Computed values

C11H10Cl2N2 (Cc) by r2SCAN+rVV10 → electrons per atom (filled shells, Cl 3p) 5.1, band centre from the valence band top (filled shells, Cl 3p) -3.34 eV
Mg2Ir5CuB2 (P4/mbm) by DFT (r2SCAN) → electrons per atom (filled shells, Ir 5d) 8.1, band centre from the Fermi level (filled shells, Ir 5d) -3.03 eV, electrons per atom (filled shells, Cu 3d) 9.6, band centre from the Fermi level (filled shells, Cu 3d) -2.93 eV, electrons per atom (filled shells, B 2p) 2.6, band centre from the Fermi level (filled shells, B 2p) -5.23 eV
CuNiZrTe3 (C2/m) by DFT (r2SCAN) → electrons per atom (filled shells, Te 5s) 1.8, band centre from the Fermi level (filled shells, Te 5s) -11.52 eV, electrons per atom (filled shells, Te 5p) 4.5, band centre from the Fermi level (filled shells, Te 5p) -3.15 eV
FeZn7 (Fm-3m) by DFT (r2SCAN) → electrons per atom (filled shells, Fe 3d) 7.0, band centre from the Fermi level (filled shells, Fe 3d) -2.83 eV, electrons per atom (filled shells, Zn 3d) 10, band centre from the Fermi level (filled shells, Zn 3d) -8.05 eV
C5H7ClN2NiO4 (Pna21) by r2SCAN+rVV10 → electrons per atom (filled shells, Ni 3d) 8.2, band centre from the valence band top (filled shells, Ni 3d) -1.67 eV, electrons per atom (filled shells, C 2p) 2.2, band centre from the valence band top (filled shells, C 2p) -5.99 eV, electrons per atom (filled shells, O 2p) 4.9, band centre from the valence band top (filled shells, O 2p) -4.37 eV
La2TiIr3P4 (P-4m2) by DFT (r2SCAN) → electrons per atom (filled shells, La 5d) 2.3, band centre from the Fermi level (filled shells, La 5d) -3.25 eV, electrons per atom (filled shells, La 4f) 0.2, band centre from the Fermi level (filled shells, La 4f) -2.08 eV, electrons per atom (filled shells, Ti 3d) 2.9, band centre from the Fermi level (filled shells, Ti 3d) -2.14 eV
BaPd2F11 (I4/mcm) by DFT (r2SCAN) → electrons per atom (filled shells, Ba 5p) 5.9, band centre from the Fermi level (filled shells, Ba 5p) -9.30 eV, electrons per atom (filled shells, Pd 4d) 7.4, band centre from the Fermi level (filled shells, Pd 4d) -3.85 eV, electrons per atom (filled shells, F 2p) 5.5, band centre from the Fermi level (filled shells, F 2p) -2.42 eV
Ba2Ag3ZnGa4 (P-4m2) by DFT (r2SCAN) → electrons per atom (filled shells, Ga 4s) 1.5, band centre from the Fermi level (filled shells, Ga 4s) -5.96 eV, electrons per atom (filled shells, Ga 4p) 2.6, band centre from the Fermi level (filled shells, Ga 4p) -2.16 eV
BaIr2In3 (Cmcm) by DFT (r2SCAN) → electrons per atom (filled shells, In 5p) 2.3, band centre from the Fermi level (filled shells, In 5p) -3.22 eV
BaSrPI (R3m) by r2SCAN+rVV10 → electrons per atom (filled shells, Ba 5p) 6.0, band centre from the valence band top (filled shells, Ba 5p) -12.62 eV, electrons per atom (filled shells, P 3p) 5.0, band centre from the valence band top (filled shells, P 3p) -0.33 eV, electrons per atom (filled shells, I 5p) 5.7, band centre from the valence band top (filled shells, I 5p) -3.44 eV
TlCaBrCl2 (Cmcm) by r2SCAN+rVV10 → electrons per atom (filled shells, Tl 6s) 1.9, band centre from the valence band top (filled shells, Tl 6s) -2.99 eV, electrons per atom (filled shells, Tl 6p) 0.8, electrons per atom (filled shells, Br 4p) 5.6, band centre from the valence band top (filled shells, Br 4p) -1.39 eV, electrons per atom (filled shells, Cl 3p) 5.7
Tm4Ni2InGe4 (C2/m) by DFT (r2SCAN) → electrons per atom (filled shells, Tm 5d) 2.2, band centre from the Fermi level (filled shells, Tm 5d) -2.73 eV, electrons per atom (filled shells, Ni 3d) 8.9, band centre from the Fermi level (filled shells, Ni 3d) -2.04 eV, electrons per atom (filled shells, In 5s) 1.0, band centre from the Fermi level (filled shells, In 5s) -6.24 eV
NiMnSe2 (P-3m1) by DFT (r2SCAN) → electrons per atom (filled shells, Ni 3d) 8.6, band centre from the valence band top (filled shells, Ni 3d) -2.70 eV, electrons per atom (filled shells, Mn 3d) 5.4, band centre from the valence band top (filled shells, Mn 3d) -3.40 eV, electrons per atom (filled shells, Se 4p) 4.9, band centre from the valence band top (filled shells, Se 4p) -3.83 eV
Sc4Co2Ag (R-3m) by DFT (r2SCAN) → electrons per atom (filled shells, Sc 3d) 1.9, band centre from the Fermi level (filled shells, Sc 3d) -1.51 eV, electrons per atom (filled shells, Co 3d) 8.0, band centre from the Fermi level (filled shells, Co 3d) -1.71 eV, electrons per atom (filled shells, Ag 4d) 9.7, band centre from the Fermi level (filled shells, Ag 4d) -5.70 eV
Rh3Ir (I4/mmm) by DFT (r2SCAN) → electrons per atom (filled shells, Rh 4d) 8.1, band centre from the Fermi level (filled shells, Rh 4d) -3.24 eV, electrons per atom (filled shells, Ir 5d) 7.8, band centre from the Fermi level (filled shells, Ir 5d) -3.61 eV
LiTl3U2S6 (C2/m) by r2SCAN+rVV10 → electrons per atom (filled shells, Tl 6s) 1.9, band centre from the Fermi level (filled shells, Tl 6s) -5.22 eV, electrons per atom (filled shells, Tl 6p) 0.9, electrons per atom (filled shells, U 6d) 2.4, electrons per atom (filled shells, U 5f) 2.9, band centre from the Fermi level (filled shells, U 5f) -1.18 eV